First-principles data

According to r2SCAN+rVV10, the etch step (*Si)2(*SiCl)SiCl + F(g) → (*Si)2SiClF + *SiCl• (F• breaking the Si-Si dimer bond) on Si(100)-(2×1) slab fully Cl-capped at the dimers, one Cl per dimer atom (cell area 1.18 nm²) has a length of the newly formed Si-F bond in the product of 1.61 Å.